{"compound": "[Co(C6H5N3)(H2O)5]2+ (solvent: water)", "system": "octahedral, quartet, ligand bound by 1 ring N, protonated at ring N; ligand, in any protonation state: benzotriazole", "method": "B3LYP-D4/C-PCM with 12 explicit outer waters", "dav(Co–N_ring) [angstrom]": 2.135, "average cobalt–water bond length [angstrom]": 2.148, "number of H-bonds donated to outer-shell waters": 11, "number of H-bonds accepted by the solute from the outer waters": 4}
{"compound": "(111)-oriented polar orthorhombic ZrO2 (space group Pca2_1) between short-circuited (0001)-oriented titanium electrodes", "system": "6 cation planes thick, hcp Ti strained to fit the film, single domain, polarization counted from cubic fluorite", "method": "PBEsol on r²SCAN+rVV10 geometries", "remark": "not checked against measurements; the electrode is strained by up to 7.4%; an electrode reconstructed; an interface reacted", "out-of-plane internal field E_int in the film (positive if parallel to the polarization) [MV/cm]": 0.5}